## (101) surface of α-cristobalite SiO$_2$ with 4.9 Q³ silanols/nm², band of the Si-O stretch of OH bonded to Si (mixed with the motion of the slab's own bonds; the higher in wavenumber of 2 such; one mode per cell) at the reacting site before the step O-HfI3* + H2O → O-HfI2(OH)* + HI (earlier: HfI4 binds at O-H and loses I as HI), 1.6 nm² surface cell
r2SCAN+rVV10 results
mean length of the bonds involved in the stretch: 1.612 angstrom
Cartesian harmonic force constant k coupling the two atoms along their bond: 29.5 eV/Å²
band composition (share of the assigned motion): 75 %